Simulation summary

Formula  Space group  System  experimental value  Theory  Calculated energy band gap [eV]
Pt6SiGe2  P-6  -  -  rSCAN  0.00
tetragonal NbN  No. 109  -  NbN (phase not stated): band gap = 0 eV (a metal, no gap)  GW (G0W0 from PBE)  0.61
tetragonal AgLi₃Cl₃Br  No. 107  -  -  HSE03  3.60
D022 Al₃Ti(100) surface  No. 139  thickness t = 9.5 Å  bulk Al3Ti (phase not stated): band gap = 0 eV (metallic, no gap)  r2SCAN meta-GGA  0.00